Simulation summary

We ran rVV10 on In2PbCl2Br2 (space group C2/m) and found that its lattice constant a is 15.95 Å, its cell parameter along the b axis is 4.309 Å, its unit-cell parameter c is 7.421 Å, its mass density is 4.732 g/cm3, its average nearest-neighbor distance is 3.010 Å and its lattice parameter β (conventional cell) is 113.2 °.